When adsorbed PH3 on the Si-terminated (011) facet of IrSi (axes chosen so that b < a < c) is calculated with optB88-vdW//rev-vdW-DF2 (remark: the same calculation in rev-vdW-DF2 missed its lab check on binding energies), the harmonic free energy of adsorption at 10 Pa (200 °C) is 0.07 eV, the harmonic free energy of adsorption at 10 Pa (300 °C) is 0.31 eV and the harmonic free energy of adsorption at 10 Pa (400 °C) is 0.55 eV. When MeCpH adsorbed on Sc/Si-terminated ScSi(010) (axes c < a < b) (MeCpH: 1-methylcyclopentadiene) is calculated with rev-vdW-DF2 (remark: this method missed its lab check on binding energies), the harmonic free energy of adsorption at 10 Pa (200 °C) is -0.16 eV, the harmonic free energy of adsorption at 10 Pa (300 °C) is 0.12 eV and the harmonic free energy of adsorption at 10 Pa (400 °C) is 0.40 eV.